First-principles data

formula	symmetry	case	theory	¹H Fermi contact coupling [MHz]	¹H dipolar hyperfine coupling T (A∥ = a<sub>iso</sub> + 2T) [MHz]	N↑ − N↓ in the atom's Voronoi cell [electrons]	local s-channel spin population (PAW-sphere projection) [electrons]	integrated p spin density inside the atomic PAW sphere [electrons]
wurtzite GaN	#186	H–Mn complex (H<sub>i</sub>–Mn<sub>Ga</sub>), charge 0, spin 5/2, about C3v symmetry, nucleus: H with 1 N at 1.01 Å and 1 Mn at 1.90 Å, part of the defect, 1.9 Å from the atom with the most spin	HSE06	-5.55	12.7	0.114	-0.006	0.010